Computed values

- monoclinic GdSbI$_6$ (space group C2), Gd-155 Moessbauer spectrometry: r2SCAN+rVV10 isomer shift against a source in SmPd3 (Gd) 0.52 mm/s, quadrupole coupling (Gd) 0.27 mm/s, field gradient Vzz (Gd) 0.62 ×10²¹ V/m², field gradient's asymmetry (Gd) 0.60
- Rb3GdSi2O7 (space group P63/mmc), 155Gd Mössbauer spectrum: r2SCAN meta-GGA isomer shift against a source in SmPd3 (Gd) 0.54 mm/s, quadrupole coupling (Gd) 0.18 mm/s, field gradient Vzz (Gd) 0.41 ×10²¹ V/m², field gradient's asymmetry (Gd) 0.00
- orthorhombic cerium gadolinium aluminum oxide (CeGdAl$_2$O$_6$) (space group Imm2), Gd-155 Moessbauer spectrometry: r2SCAN meta-GGA isomer shift against a source in SmPd3 (Gd) 0.60 mm/s, quadrupole coupling (Gd) -4.07 mm/s, field gradient Vzz (Gd) -9.24 ×10²¹ V/m², field gradient's asymmetry (Gd) 0.49
- GdCoGe (space group Pnma), 155Gd Mössbauer spectrum: r2SCAN meta-GGA isomer shift against a source in SmPd3 (Gd) 0.38 mm/s, quadrupole coupling (Gd) -3.66 mm/s, field gradient Vzz (Gd) -8.32 ×10²¹ V/m², field gradient's asymmetry (Gd) 0.80
- monoclinic Re$_2$Gd$_2$Si$_2$B (space group C2/m), Gd-155 Moessbauer spectrometry: r2SCAN meta-GGA isomer shift against a source in SmPd3 (Gd) 0.46 mm/s, quadrupole coupling (Gd) -1.06 mm/s, field gradient Vzz (Gd) -2.41 ×10²¹ V/m², field gradient's asymmetry (Gd) 0.71
- GdCrON (space group Pca21), 155Gd Mössbauer spectrum: r2SCAN meta-GGA isomer shift against a source in SmPd3 (Gd) 0.48 mm/s, quadrupole coupling (Gd) 5.41 mm/s, field gradient Vzz (Gd) 12.3 ×10²¹ V/m², field gradient's asymmetry (Gd) 0.79
- cubic gadolinium copper iron oxide (GdCu$_3$Fe$_4$O$_{12}$) (space group Im$\bar{3}$), Gd-155 Moessbauer spectrometry: r2SCAN meta-GGA isomer shift against a source in SmPd3 (Gd) 0.66 mm/s, quadrupole coupling (Gd) 0.00 mm/s
- monoclinic GdRbSiSe$_4$ (space group P2$_1$), Gd-155 Moessbauer spectrometry: r2SCAN+rVV10 isomer shift against a source in SmPd3 (Gd) 0.57 mm/s, quadrupole coupling (Gd) -3.14 mm/s, field gradient Vzz (Gd) -7.13 ×10²¹ V/m², field gradient's asymmetry (Gd) 0.72